First-principles data

The reaction O-H* + MoOCl4 → O-MoOCl3* + HCl at a full inhibitor layer of (dimethylamino)trimethylsilane (bound by SiMe3(NMe2) + H* → SiC3H9* + C2H7N; 2.8 per nm²) on a-SiO₂ slab with 4.1 surface OH per nm² (1.45 nm² cell, gas at 10 Pa) was studied in transition-state theory on optB88-vdW//r2SCAN+rVV10 (remark: not checked against measurements; one patch of a glass that a learned potential made; the slab has a lower form; with estimated vibrations), where its Arrhenius parameter Ea for the rate constant from the adsorbed state at 400 °C equals 2.16 eV, its common logarithm of the forward reaction rate coefficient (per second, from the adsorbed state) at 400 °C equals -4.5, its log10 of the back-reaction rate constant in s⁻¹ at 400 °C equals 3.0 and its log10 of the reactive uptake coefficient at 400 °C equals -17.1.
A Cl atom (in Cl3Si; bonded to Si; one of 2 alike) of reacted SiCl4 (split into Cl3Si (on O and Zn) and Cl (on Ga)) on InGaZnO₄ (amorphous, bare surface) (coverage 0.86 per nm²) was studied in r2SCAN ΔSCF on r2SCAN+rVV10 geometries (remark: not checked against measurements; one small patch, and a learned potential made the glass; other products may be lower), where its Cl 2p3/2 core-level shift with respect to Si-bound Cl in gaseous SiCl₄ equals -0.83 eV, its initial-state Cl 2p3/2 chemical shift referenced to Si-bonded Cl in the free SiCl₄ molecule equals 0.19 eV and its core-hole screening part of the Cl 2p3/2 CLS relative to Cl bonded to Si in an isolated SiCl₄ molecule equals -1.02 eV.